PdAu3, (111) film, about 9 Å thick, with Cd for the outermost Au by DFT (LDA) => work function Φ 4.81 eV
CaCd3Si [P4/nmm] by PET-MAD-S 1.6 (machine-learned potential) => E_form -0.13 eV atom⁻¹
Zn3Ga2GeO8 [Cm, monoclinic] by SevenNet-0 (machine-learned potential) => bulk modulus 159 GPa
Sc3AlIn2N6 [C2/m, monoclinic] by MACE-MPA-0 (machine-learned potential) => bulk modulus 185 GPa